Computed values

1. platinous sulfide (PtS) [P4_2/m], +0.75% (001) biaxial strain: GFN1-xTB (tight binding) energy relative to the unstrained cell 0.898 meV/atom, mean in-plane stress, positive in tension 1.054 GPa
2. Ta2W2Cu [C2/m]: HSE03+SOC calculated band gap 0.00 eV